According to r²SCAN, MgPdZn (space group Pnma, no. 62) has a net magnetization of 0.00 μ_B/atom.
At the PBE level, Li2Rh (space group P-3m1) shows a mass density of 4.67 g/cm³, an energy above the lowest-energy combination of other phases of 106 meV atom⁻¹, a cohesive energy per atom of 3.00 eV per atom and a DOS(EF) of 0.75 per eV per atom.